Simulation summary

When Th2(CN2)N2 [P-3m1, trigonal] is calculated with r2SCANh, the energy of formation is -1.5 eV/atom. We ran DFT-r2SCAN on B2 GdCu and found that its energy of formation is -0.2 eV/atom. We ran r2SCAN+rVV10 on HfSCl [Pmmn, orthorhombic] (spin-unpolarized) and found that its energy of formation is -1.9 eV/atom. When Rb2RuCl4F2 [C2/m, monoclinic] is calculated with r2SCAN+rVV10, the energy of formation is -1.9 eV/atom. We ran DFT-r2SCAN on CsNaSnTe2 [I-4m2, tetragonal] and found that its energy of formation is -0.8 eV/atom. When URe2SiC [Cmcm] is calculated with DFT-r2SCAN, the energy of formation is -0.4 eV/atom. When MoMnP [Pnma] is calculated with DFT-r2SCAN, the energy of formation is -0.5 eV/atom. When Cs4TiS4 [P-43m, cubic] is calculated with DFT-PBE, the energy of formation is -1.3 eV/atom. When MnPuF6 [Fm-3m, cubic] is calculated with r2SCAN+U, the energy of formation is -3.5 eV/atom. We ran r2SCAN+rVV10 on antiperovskite Sc3InC [Pm-3m] and found that its energy of formation is -0.8 eV/atom. When manganese fluosilicate [P312, trigonal] is calculated with r2SCANh, the energy of formation is -3.3 eV/atom. When BaFe4O7 [P63/m] is calculated with r2SCAN+U, the energy of formation is -2.0 eV/atom. We ran DFT-r2SCAN on Cu6TaNbSe8 [F-43m, cubic] and found that its energy of formation is -0.6 eV/atom. We ran DFT-PBE on trilead bis(orthophosphate) [Cm, monoclinic] and found that its energy of formation is -1.9 eV/atom. Measurements on Pb3(PO4)2 (C2/c) find a formation enthalpy of -620.3 kcal/mol (single crystal, 298 K). We ran DFT-r2SCAN on CsMoF4 [Immm] and found that its energy of formation is -2.8 eV/atom. We ran DFT-r2SCAN on MgVO3 [Cmcm, orthorhombic] and found that its energy of formation is -2.8 eV/atom.